{"compound": "AuCu7Sn8", "space_group": "P2/m, No. 10", "method": "r2SCAN meta-GGA", "a [Å]": 5.082, "b lattice parameter [Å]": 8.373, "c lattice constant [Å]": 7.210}
{"compound": "LaCoBC", "space_group": "P4/nmm, No. 129", "system": "(001) slab, 7.7 Å thick", "method": "r2SCAN meta-GGA", "net magnetization [μ_B/atom]": 0.19}
{"compound": "La8Ir5Ni", "space_group": "I-4", "method": "r2SCAN+rVV10", "electronic DOS in a window of about ±0.4 eV centered on the Fermi energy [states/eV per atom]": 0.527}
{"compound": "Ag2BiSbSe4", "space_group": "Imma, No. 74", "system": "(110) slab, 8.6 Å thick", "method": "HSE12s", "ionisation energy [eV]": 4.77}